Task: estimate the PBE0-D3(BJ)//ωB97X-D3(BJ) result for the gas-phase dissociative ionization e⁻ + Co(NH2)(chd) → Co(chd)⁺ + NH2 + 2 e⁻ (chd: 1,3-cyclohexadiene) (remark: not checked against measurements; a ground state's spin is unsure).
Answer: thermochemical reaction threshold ΔE(0 K) 9.23 eV

Q: What does r2SCAN-D4//ωB97X-D3(BJ) give for the gas-phase ion-pair formation e⁻ + MoCpH(CO)3 → MoCp(CO)3⁺ + H⁻ + e⁻ (remark: not checked against measurements)?
A: The thermochemical reaction threshold ΔE(0 K) is 9.58 eV.

Q: What does B2GP-PLYP-D3(BJ)//ωB97X-D3(BJ) give for the gas-phase dissociative electron attachment e⁻ + Me2NNH2 → CH3NNH2⁻ + CH3 (parent molecule: 1,1-dimethylhydrazine) (remark: not checked against measurements)?
A: The thermochemical reaction threshold ΔE(0 K) is 2.75 eV.

Q: What does PBE0-D3(BJ)//ωB97X-D3(BJ) give for dissociative electron ionisation of an isolated BrCN molecule into CN⁺, atomic bromine and 2 outgoing electrons (parent molecule: cyanogen bromide)?
A: The thermochemical reaction threshold ΔE(0 K) is 17.87 eV.

Q: What does ωB97M-V//ωB97X-D3(BJ) give for the gas-phase ion-pair formation e⁻ + HfCp2(OMe) → HfCp(OMe)⁺ + Cp⁻ + e⁻ (remark: not checked against measurements)?
A: The thermochemical reaction threshold ΔE(0 K) is 8.51 eV.

Q: What does B2GP-PLYP-D3(BJ)//ωB97X-D3(BJ) give for the gas-phase ion-pair formation e⁻ + Ru(C2H4)(CO)3 → Ru(C2H4)(CO)2⁻ + CO⁺ + e⁻ (remark: not checked against measurements)?
A: The thermochemical reaction threshold ΔE(0 K) is 14.20 eV.

Task: estimate the ωB97M-V//ωB97X-D3(BJ) result for the gas-phase dissociative ionization e⁻ + InMeF2 → InMeF⁺ + F + 2 e⁻ (remark: not checked against measurements).
Answer: thermochemical reaction threshold ΔE(0 K) 11.95 eV

Q: What does ωB97M-V//ωB97X-D3(BJ) give for the gas-phase dissociative ionization e⁻ + MeOH → CH2OH⁺ + H + 2 e⁻ (parent molecule: methanol)?
A: The thermochemical reaction threshold ΔE(0 K) is 11.52 eV.

Q: What does B2GP-PLYP-D3(BJ)//ωB97X-D3(BJ) give for the gas-phase ion-pair formation e⁻ + AlCl2(OiPr) → AlCl2⁻ + OiPr⁺ (rearranged) + e⁻ (remark: not checked against measurements)?
A: The thermochemical reaction threshold ΔE(0 K) is 8.29 eV.

Task: estimate the r2SCAN-D4//ωB97X-D3(BJ) result for the gas-phase ion-pair formation e⁻ + WHF5 → WF5⁺ + H⁻ + e⁻ (remark: not checked against measurements).
Answer: thermochemical reaction threshold ΔE(0 K) 10.26 eV

Task: estimate the PBE0-D3(BJ)//ωB97X-D3(BJ) result for the gas-phase dissociative ionization e⁻ + TeO2Br → TeOBr⁺ + O + 2 e⁻ (remark: not checked against measurements).
Answer: thermochemical reaction threshold ΔE(0 K) 11.44 eV

Q: What does CCSD(T)//ωB97X-D3(BJ) give for the fragmentation of an isolated AgCl(C$_{2}$H$_{4}$) molecule into AgCl⁻ and C$_{2}$H$_{4}$ upon electron attachment (remark: not checked against measurements)?
A: The thermochemical reaction threshold ΔE(0 K) is -0.38 eV.

Task: estimate the PBE0-D3(BJ)//ωB97X-D3(BJ) result for dissociative electron ionisation of an isolated MoF$_{5}$(NCO) molecule into MoF$_{4}$(NCO)⁺, atomic fluorine and 2 outgoing electrons (remark: not checked against measurements).
Answer: thermochemical reaction threshold ΔE(0 K) 12.81 eV

Q: What does B2GP-PLYP-D3(BJ)//ωB97X-D3(BJ) give for the gas-phase dissociative electron attachment e⁻ + NiF(dmap) → Ni(dmap)⁻ + F (dmap: 1-dimethylamino-2-propoxo) (remark: not checked against measurements; a ground state's spin is unsure; an electronic state is unsure)?
A: The thermochemical reaction threshold ΔE(0 K) is 5.41 eV.

Q: What does r2SCAN-D4//ωB97X-D3(BJ) give for the gas-phase dissociative ionization e⁻ + Ir(MeCp)(CO) → Ir(MeCp)⁺ + CO + 2 e⁻ (remark: not checked against measurements; a ground state's spin is unsure)?
A: The thermochemical reaction threshold ΔE(0 K) is 9.73 eV.

Task: estimate the ωB97M-V//ωB97X-D3(BJ) result for the gas-phase dissociative ionization e⁻ + SiH3(NsBu2) → SiH2(NsBu2) + H⁺ + 2 e⁻ (remark: not checked against measurements).
Answer: thermochemical reaction threshold ΔE(0 K) 17.25 eV

Task: estimate the r2SCAN-D4//ωB97X-D3(BJ) result for the gas-phase dissociative ionization e⁻ + Ga(EtCp)Me2 → GaMe2 + EtCp⁺ + 2 e⁻ (remark: not checked against measurements; a ground state's spin is unsure).
Answer: thermochemical reaction threshold ΔE(0 K) 10.53 eV

Q: What does PBE0-D3(BJ)//ωB97X-D3(BJ) give for the gas-phase ion-pair formation e⁻ + Ru(C4H6)(CO)3 → Ru(CO)3⁻ + 1,3-C4H6⁺ + e⁻ (ligand: butadiene) (remark: not checked against measurements)?
A: The thermochemical reaction threshold ΔE(0 K) is 9.62 eV.

Task: estimate the CCSD(T)//ωB97X-D3(BJ) result for gas-phase negative ion formation via e⁻ + NbI$_{4}$ → NbI$_{3}$ + I⁻ (remark: not checked against measurements).
Answer: thermochemical reaction threshold ΔE(0 K) -0.16 eV

Task: estimate the PBE0-D3(BJ)//ωB97X-D3(BJ) result for the gas-phase dissociative electron attachment e⁻ + AlH2(NMe2) → AlH(NMe2) + H⁻ (remark: not checked against measurements).
Answer: thermochemical reaction threshold ΔE(0 K) 2.85 eV

Task: estimate the r2SCAN-D4//ωB97X-D3(BJ) result for the gas-phase dissociative ionization e⁻ + Al(MeCp)Me → Al(MeCp)⁺ + CH3 + 2 e⁻ (remark: not checked against measurements).
Answer: thermochemical reaction threshold ΔE(0 K) 8.35 eV

Q: What does ωB97M-V//ωB97X-D3(BJ) give for the gas-phase dissociative ionization e⁻ + SbCl3(OH2) → SbCl3 + H2O⁺ + 2 e⁻ (remark: not checked against measurements)?
A: The thermochemical reaction threshold ΔE(0 K) is 12.79 eV.

Q: What does ωB97M-V//ωB97X-D3(BJ) give for the gas-phase dissociative ionization e⁻ + Rh(EtCp)(C2H4)2 → Rh(C2H4)2 + EtCp⁺ + 2 e⁻ (remark: not checked against measurements; a ground state's spin is unsure)?
A: The thermochemical reaction threshold ΔE(0 K) is 11.27 eV.

Q: What does PBE0-D3(BJ)//ωB97X-D3(BJ) give for the gas-phase dissociative ionization e⁻ + Ru(EtCp)Et → RuEt⁺ (rearranged) + EtCp + 2 e⁻ (remark: not checked against measurements)?
A: The thermochemical reaction threshold ΔE(0 K) is 10.78 eV.